{"compound": "lone ruthenium adatom on a pseudomorphic Co monolayer film on Cu(100)", "method": "PBEsol", "remark": "the adatom is metastable, as it's lower once it enters or rearranges the surface; the added element's arrangement is assumed", "energy change on exchange with a surface atom [eV]": -0.385}
{"compound": "a single Cu adatom on one layer of pseudomorphic Ru on Mo(110)", "method": "r2SCAN+rVV10", "remark": "the added element's arrangement is assumed", "energy change on exchange with a surface atom [eV]": 0.656}
{"compound": "single Mo adatom on W(110) with Ag in a quarter of its top layer", "method": "r2SCAN+rVV10", "remark": "the added element's arrangement is assumed", "energy change on exchange with a surface atom [eV]": -2.005}
{"compound": "single Mo adatom on Ta(110) with Sn in a quarter of its top layer", "method": "r2SCAN+rVV10", "remark": "the added element's arrangement is assumed", "energy change on exchange with a surface atom [eV]": -1.707}